Calculated properties

Calculations on SnZnCuAgTe4 [Aem2] with r2SCAN meta-GGA yield a density of 5.910 g/cm³, a mean distance to the nearest neighbour of 2.621 Å, a lattice constant a of 8.849 Å, a lattice constant b of 8.872 Å and a lattice constant c of 12.40 Å.